Calculated properties

PET-OMat-S (machine-learned potential) run on tetragonal PrY3Cu8P8 [I4mm] finished: shear modulus (Hill average) = 33.32 GPa, Young's modulus (Hill average) = 90.43 GPa, highest zone-centre vibration of the computed cell = 373.6 cm⁻¹, energy of mixing from YCu2P2 and PrCu2P2 in the P4/nmm structure = 1.513 meV/atom, Poisson's ratio (Hill average) = 0.357, longitudinal speed of sound in a polycrystal = 4.974 km/s
r2SCAN meta-GGA run on monoclinic Sb6Te3Se [Pm] finished: mean distance from Te to its 6 nearest neighbours = 3.274 Å, mean distance from Se to its 6 nearest neighbours = 3.210 Å
HSEsol run on tetragonal Ca2IrInN [P4/mmm], substitutional Mn on the Ir site, site fraction 1/6 finished: largest spin moment on one atom = 3.500 μB
WC run on Na2Li2PbSb2, (10-11) slab, film thickness ~8 Å, plane indexed on the ordered lattice, Cu replacing the outermost Li atoms finished: ionization energy = 3.7 eV